Simulation summary

| crystal | case | functional | remark | stable charge with the Fermi level at the VBM of GaAs [e] | stable charge with the Fermi level at the CBM of GaAs [e] |
|---|---|---|---|---|---|
| a Ga dangling bond (backed by two As and one O) with Si in place of the Ga near the interface of Al2O3 on Ga-terminated GaAs(001) | 0.7 Å into the GaAs from interface 1, the upper cation-terminated (001) face of GaAs against Al2O3 | HISS | one site in one model; shallow levels aren't counted; the defect moves or rebonds away from this site | 2 | 0.00 |